Calculated properties

| crystal | symmetry | system | theory | remark | result |
|---|---|---|---|---|---|
| polar Pca2₁ phase of Hf0.5Zr0.5O2 with 9.38 cat.% Zn and compensating vacancies on 4.69% of O sites | - | stress-free, one quasi-random Zr15Hf14Zn3O61 cell | DFT (PBEsol) | linear only in small fields | ⟨ε^S⟩, static relative permittivity 25.9; ε_aa(0) at fixed strain, a being the long axis 21.9; b-axis static k value at fixed strain 26.5; clamped static relative permittivity along the polar axis c 29.1 |
| amorphous phase of In-Ga-Zn-O with 5:1:6 cation stoichiometry | - | O atom (of a hydroxyl; neighbours Zn at 2.05 Å (which has 4 O), Zn at 2.06 Å (5 O), In at 2.18 Å (6 O); H at 0.999 Å; 1.0 Å from the defect) at interstitial H (charge -1; as a hydroxyl; nearest metals Zn at 2.4 Å, Zn at 2.5 Å, Zn at 2.5 Å, Ga at 2.7 Å and In at 2.8 Å) | r2SCAN meta-GGA | such values missed their lab check; a learned potential made the glass; it may ionize in a larger cell; metals trap two of the electrons, and in HSE06 such forms are almost never as stable as charge +1; includes a lasting rearrangement of the glass | C_Q (e²qQ/h) of ¹⁷O 3.84 MHz; electric-field-gradient (EFG) asymmetry η 0.69 |
| Co_6 cluster on the clean Ti-terminated TiN(111) surface | - | lowest form found, unreacted with the surface | r2SCAN+rVV10 | this method missed its lab check; the program warned about an electronic state; the slab's magnetism may be an artefact; a cluster changed between flat and heaped in this method | binding energy of one atom to the rest of the adsorbed cluster, relative to an isolated adatom (positive if bound) 0.63 eV |
| 4H-SiC | P63mc | Ru on Si's site, on the 2b site with 4 C neighbours at a mean 1.89 Å | DD-RSH-CAM | a charge may not be stable | most positive stable charge state 2 e |
| antipolar o-Hf0.5Zr0.5O2 (Pbca) with 3.12% Cd cation substitution compensated by 1.56% vacancies on the O sublattice | - | stress-free, one quasi-random Zr16Hf15CdO63 cell | DFT-LDA | not checked against measurements | calculated energy gap (counting any defect levels) 3.3 eV |
| amorphous HfO2 | - | reaction Hf-O + H2O → Hf-OH + H-O of one molecule with one Hf-O bond, at one 2.08 Å bond picked for a low transition state, with the attacked Hf bonded to 6 O, and the leaving O to 3 Hf at angles of 106° and 147° to the bond | r2SCAN+rVV10 | a learned potential made the glass; other bonds change too | ZPE correction to the energy of the unreacted molecule next to the bond (relative to the free gas and bare glass) 0.12 eV |
| antipolar o-HfO2 (Pbca) with 3.12% Sr cation substitution compensated by 1.56% vacancies on the O sublattice | - | clamped to the polar phase's (001) plane at +1% biaxial strain, in its own lowest orientation, one quasi-random Hf31SrO63 cell | r2SCAN+rVV10 | - | average volume per cation 33.40 Å^3; average biaxial film stress σ_f (compressive negative) 2.3 GPa |
| copper solute at the Σ7 CSL symmetric tilt boundary (321)[-111] in fcc aluminum | - | substituting on the most compressed Al site, one solute atom per 1.19 nm² | r2SCAN meta-GGA | this method missed its lab check | E_seg vs. substitutional solute in bulk Al (E_seg < 0: segregation favored) 0.03 eV |